Q: What does SG4 give for Cd2SnO4 (space group Fddd)?
A: The wavenumber of the lowest-lying optical phonon at the Brillouin zone centre (negative if imaginary) is 51.14 cm-1.

Task: estimate the GGA-PBEsol result for NaO2Br (space group C2/c).
Answer: wavenumber of the lowest-lying optical phonon at the Brillouin zone centre (negative if imaginary) 60.77 cm-1, average ε_∞ 3.558 and isotropically averaged refractive index n(λ → ∞) 1.886

Task: estimate the PET-OMat-S (machine-learned potential) result for MgMn7S4Se4 (space group P3m1) (remark: not the ground state).
Answer: wavenumber of the lowest-lying optical phonon at the Brillouin zone centre (negative if imaginary) 22.65 cm-1

Q: What does PET-MAD-S 1.6 (machine-learned potential) give for Pt2PbGe2 (space group P63/mmc)?
A: The wavenumber of the lowest-lying optical phonon at the Brillouin zone centre (negative if imaginary) is 33.44 cm-1.